Calculated properties

[rVV10] MoZrS4 [P-3m1], neutral V_{S} (site 3 of 4), pure-element reservoirs, 48-atom supercell: formation energy = 3.4 eV
[BEEF-vdW] Pd4MgSb [C2/m], neutral Sb_{Pd} (next to 2 Mg, 7 Pd and 3 Sb), pure-element reservoirs, 36-atom supercell (remark: doubtful: it includes the strain energy of another functional's geometry): formation energy = 1.3 eV
[r2SCAN meta-GGA] Al5Ni2Ti [I4/mmm], neutral V_{Al} (13-fold site), pure-element reservoirs, 32-atom supercell: formation energy = 2.7 eV
[BEEF-vdW] cesium tetrabromogallate (CsGaBr4) [Pnma], neutral V_{Ga}, pure-element reservoirs, 24-atom supercell (remark: doubtful: it includes the strain energy of another functional's geometry): formation energy = 4.9 eV
[DFT-LDA] Rh7Nb3 [P-1], neutral N_{i}, 30-atom supercell, Nb-rich conditions (remark: doubtful: it includes the strain energy of another functional's geometry): formation energy = -1.5 eV
[DFT-LDA] Sn3ZrS7Te [P3m1], neutral V_{Sn} (site 1 of 3), pure-element reservoirs, 36-atom supercell (remark: doubtful: it includes the strain energy of another functional's geometry): formation energy = 1.1 eV
[r2SCAN meta-GGA] Mn2Pd9Ag [P4/mmm], neutral Mn-on-Ag antisite, 48-atom cell, from the pure elements: formation energy = -1.2 eV
[r2SCAN meta-GGA] Cs2TeCl4I2 [I4/m], neutral Te_{I}, pure-element reservoirs, 36-atom supercell: formation energy = 2.0 eV
[r2SCAN meta-GGA] Ga2SrS2Se2 [Cccm], neutral V_{Ga}, pure-element reservoirs, 42-atom supercell: formation energy = 4.7 eV
[r²SCAN+SOC] CuSrP [P-6m2], neutral He_{i}, pure-element reservoirs, 24-atom supercell: formation energy = 1.0 eV
[r2SCAN meta-GGA] Al2Co9V [P4/mmm], neutral v_{Al}, pure-element reservoirs, 48-atom supercell (remark: doubtful): formation energy = 2.5 eV
[GAM] GaBAsSb [Pmm2], neutral As vacancy, 32-atom cell, from the pure elements (remark: doubtful: it includes the strain energy of another functional's geometry): formation energy = -0.1 eV
[DFT (PBEsol)] IrCuGeS4 [Imma], neutral H_{i}, pure-element reservoirs, 28-atom supercell: formation energy = 1.2 eV
[HSE06 hybrid DFT] MgCu3Zn9 [P-1], neutral Zn vacancy (14-fold site), 26-atom cell, from the pure elements (remark: doubtful: it includes the strain energy of another functional's geometry): formation energy = 0.3 eV
[N12] NaSr2LaS4 [P2/m], neutral Sr vacancy (site 1 of 2), 32-atom cell, from the pure elements (remark: doubtful: it includes the strain energy of another functional's geometry): formation energy = 6.5 eV
[DFT (PBEsol)] Ta7NbN4 [P3m1], neutral Ta vacancy (site 2 of 7), 48-atom cell, from the pure elements: formation energy = 3.0 eV
[BEEF-vdW] In2PBi [I-42d], neutral V_{Bi}, pure-element reservoirs, 32-atom supercell (remark: doubtful: it includes the strain energy of another functional's geometry): formation energy = 1.3 eV
[DFT (PBEsol)] In4CuAg [Cccm], neutral V_{In} (site 1 of 2), pure-element reservoirs, 36-atom supercell: formation energy = 0.9 eV
[HSE06 hybrid DFT] CuCa4 [P-1], neutral V_{Ca} (10-fold site), 30-atom supercell, Cu-rich conditions (remark: doubtful: it includes the strain energy of another functional's geometry): formation energy = 0.6 eV
[SevenNet-l3i5 (machine-learned potential)] Mg3Zr [P63/mmc], neutral Zr vacancy, 24-atom cell, Zr-rich: formation energy = 0.4 eV
[PET-OMAD-S (machine-learned potential)] Ga2Cu3NiHf2 [P3m1], neutral V_{Ga} (next to 6 Cu), pure-element reservoirs, 32-atom supercell: formation energy = 2.5 eV
[SevenNet-0 (machine-learned potential)] MoPt2Ge3 [Pmc21], neutral Ge vacancy (next to 2 Ge, 1 Mo and 5 Pt), 24-atom cell, from the pure elements (remark: doubtful: it relaxed to a cell whose proportions differ from the given one's by over 8%): formation energy = 1.2 eV
[DFT (PBEsol)] Nb4Ba5LiO15 [R-3m], neutral Nb_{i}, pure-element reservoirs, 25-atom supercell: formation energy = 2.8 eV
[DFT (PBEsol)] LaRh3Ga2 [P6/mmm], neutral La vacancy, 36-atom cell, from the pure elements: formation energy = 4.2 eV